TM predicts that the (100) facet of TiRh2Si [I4/mmm] (slab thickness = 7.8 Å) (remark: doubtful: it includes the strain energy of another functional's geometry) has a specific surface energy of 2.66 J/m2.
SOGGA11 predicts that P_Sb in Au7AgIn2Sb2 [I4/mmm] (substitution level 1/4) has a substitutional energy of 0.85 eV.
MACE-MPA-0 (machine-learned potential) gives V_O^0 (site 3 of 4) in KB2TaO6 [Pmn21] (vs. pure elements, 40 atoms/cell) a formation energy E_f of 6.31 eV.
LDA predicts that the (110) surface of WIr2In [P4/mmm] (4.0 Å film) has a D(E) averaged from about 0.2 eV below to about 0.2 eV above EF of 0.879 states/eV per atom.